DFT results

Crystal  Space group  Case  Theory  Remark  Surface energy γ [J/m^2]
orthorhombic TiTaMo2 intermetallic  Cmcm, orthorhombic  (010) face, 8.9-Å-thick slab  SOGGA  doubtful: it includes the strain energy of another functional's geometry  2.76
monoclinic ClCs5F4 (100)  C2/m, monoclinic  12.5-Å-thick slab  r2SCAN meta-GGA  -  0.20